DFT results

Ru2PdO4 (Pmn21, No. 31)
functional: r2SCAN
density: 7.44 g/cm³
energy above competing phases: 232 meV/atom
cohesive energy: 4.80 eV/atom
states at Fermi level: 0.44 per eV per atom

Pt9Si (P4/nmm)
functional: r2SCAN
density: 18.97 g/cm³
energy above competing phases: 30 meV/atom
cohesive energy: 5.79 eV/atom
states at Fermi level: 1.09 per eV per atom

Nb2HgO6 (Pbcn, No. 60)
functional: r²SCAN+rVV10
density: 7.04 g/cm³
energy above competing phases: 6 meV/atom
cohesive energy: 5.87 eV/atom

Ti4Cr2AlSn (Pmmm)
functional: r2SCAN
density: 5.51 g/cm³
energy above competing phases: 106 meV/atom
cohesive energy: 4.26 eV/atom
states at Fermi level: 0.78 per eV per atom

InBiO3 (Cmc21, No. 36)
functional: r2SCAN
density: 8.85 g/cm³
energy above competing phases: 59 meV/atom
cohesive energy: 4.15 eV/atom

SrNbO2 (I4/mmm)
functional: r2SCAN
density: 5.82 g/cm³
energy above competing phases: 81 meV/atom
cohesive energy: 6.08 eV/atom
states at Fermi level: 0.29 per eV per atom

InRuCa2 (Immm, No. 71)
functional: r2SCAN
density: 4.24 g/cm³
energy above competing phases: 311 meV/atom
cohesive energy: 3.25 eV/atom
states at Fermi level: 0.56 per eV per atom

InCu3O3 (Pnna, No. 52)
functional: r²SCAN+rVV10
density: 6.77 g/cm³
energy above competing phases: 81 meV/atom
cohesive energy: 4.31 eV/atom